DFT results

We ran MS-B86bl on monoclinic CrW2MoTa2N6 [#12] and found that its DOS within ~0.4 eV of EF is 0.383 states/eV per atom.

When sulfur substituting for selenium (S_Se) (next to 4 Ag and 2 Bi) in monoclinic BiAg3Se4 [#12] (1 out of 16) is calculated with vdW-DF-cx, the DOS within ~0.4 eV of EF is 0.404 states/eV per atom.

When a neutral germanium-site vacancy (V_Ge) (3-fold site) in orthorhombic Pt4La3Ge4 [#71] (33 atoms/cell) is calculated with r²SCAN, the DOS within ~0.4 eV of EF is 0.608 states/eV per atom.

We ran LAK on scandium substituting for zirconium (Sc_Zr) in cubic ordered Hf0.5Zr0.5Al2 [#216] (1 out of 4) and found that its DOS within ~0.4 eV of EF is 0.331 states/eV per atom.